Calculated properties

PBEsol+DMFT at 600 K with a fixed double counting, paramagnetic gives Ca3 Co1 O6 Zn1 (space group Cmcm) (double counting: fixed, kelvin: 600) a maximum single-axis long-lived local moment of the paramagnetic phase from DMFT of 1.80 μB and a maximum root-mean-square z component of the instantaneous local moment in DMFT of 2.11 μB.
PBEsol+DMFT at 600 K, paramagnetic gives dilithium cuprate (space group C2/m) (double counting: following, bands: pbesol, kelvin: 600) a maximum single-axis long-lived local moment of the paramagnetic phase from DMFT of 0.86 μB and a maximum root-mean-square z component of the instantaneous local moment in DMFT of 0.94 μB.
r2SCAN+DMFT at 600 K, paramagnetic predicts that calcite-type vanadium(III) borate (space group R-3c) (double counting: following, bands: r2scan, kelvin: 600) has a maximum single-axis long-lived local moment of the paramagnetic phase from DMFT of 1.98 μB and a maximum root-mean-square z component of the instantaneous local moment in DMFT of 2.15 μB.
r2SCAN+DMFT at 600 K, paramagnetic predicts that Ag1 Ca4 O5 (space group C2/m) (double counting: following, bands: r2scan, kelvin: 600) has a maximum single-axis long-lived local moment of the paramagnetic phase from DMFT of 0.56 μB and a maximum root-mean-square z component of the instantaneous local moment in DMFT of 0.77 μB.
PBEsol+DMFT at 600 K, paramagnetic gives Cu2 Nd2 O6 Sr1 (space group I4/mmm) (double counting: following, kelvin: 600) (remark: 4f moments left out) a maximum single-axis long-lived local moment of the paramagnetic phase from DMFT of 0.80 μB and a maximum root-mean-square z component of the instantaneous local moment in DMFT of 0.91 μB.
r2SCAN+DMFT at 600 K, paramagnetic gives lammerite (copper(II) orthoarsenate) (double counting: following, bands: r2scan, kelvin: 600) a maximum single-axis long-lived local moment of the paramagnetic phase from DMFT of 0.89 μB and a maximum root-mean-square z component of the instantaneous local moment in DMFT of 0.95 μB.
r2SCAN+DMFT at 600 K, paramagnetic gives Ca6 Li1 Ni3 O12 (space group R32) (double counting: following, kelvin: 600) a maximum single-axis long-lived local moment of the paramagnetic phase from DMFT of 2.72 μB and a maximum root-mean-square z component of the instantaneous local moment in DMFT of 2.77 μB.
r2SCAN+DMFT at 600 K, paramagnetic predicts that Cu3 Ge4 Mg1 O12 (space group Pmma) (double counting: following, bands: r2scan, kelvin: 600) has a maximum single-axis long-lived local moment of the paramagnetic phase from DMFT of 0.87 μB and a maximum root-mean-square z component of the instantaneous local moment in DMFT of 0.94 μB.
r2SCAN+DMFT at 600 K with U = 6.2 eV, paramagnetic gives Br6 Ca1 Cl6 Cr3 Cs1 Rb3 (space group R-3) (u: 6.2, double counting: following, kelvin: 600) a maximum single-axis long-lived local moment of the paramagnetic phase from DMFT of 3.90 μB and a maximum root-mean-square z component of the instantaneous local moment in DMFT of 3.96 μB.
r2SCAN+DMFT at 600 K, paramagnetic predicts that copper(II) metasilicate (space group P-1) (double counting: following, bands: r2scan, kelvin: 600) has a maximum single-axis long-lived local moment of the paramagnetic phase from DMFT of 0.90 μB and a maximum root-mean-square z component of the instantaneous local moment in DMFT of 0.95 μB.
r2SCAN+DMFT at 600 K, paramagnetic gives Ge1 O6 V2 (space group P42/mnm) (double counting: following, bands: r2scan, kelvin: 600) a maximum single-axis long-lived local moment of the paramagnetic phase from DMFT of 0.98 μB and a maximum root-mean-square z component of the instantaneous local moment in DMFT of 1.52 μB.
r2SCAN+DMFT at 600 K, paramagnetic predicts that nickelous oxide (space group Fm-3m) (double counting: following, bands: r2scan, kelvin: 600) has a maximum single-axis long-lived local moment of the paramagnetic phase from DMFT of 1.88 μB.
r2SCAN+DMFT at 600 K, paramagnetic gives Ni1 O2 Y1 (space group C2/m) (double counting: following, bands: r2scan, kelvin: 600) a maximum single-axis long-lived local moment of the paramagnetic phase from DMFT of 1.02 μB.
r2SCAN+DMFT at 600 K with a fixed double counting, paramagnetic gives Nb1 P2 Se6 (space group P1) (double counting: fixed, bands: r2scan, kelvin: 600) a maximum single-axis long-lived local moment of the paramagnetic phase from DMFT of 0.88 μB and a maximum root-mean-square z component of the instantaneous local moment in DMFT of 1.72 μB.
r2SCAN+DMFT at 600 K with a fixed double counting, paramagnetic predicts that Li8LuScTi4Te13 (space group P3m1) (double counting: fixed, bands: r2scan, kelvin: 600) has a maximum single-axis long-lived local moment of the paramagnetic phase from DMFT of 0.91 μB.
r2SCAN+DMFT at 600 K, paramagnetic predicts that Cr1 O3 V1 (space group R32) (double counting: following, bands: r2scan, kelvin: 600) has a maximum single-axis long-lived local moment of the paramagnetic phase from DMFT of 2.87 μB.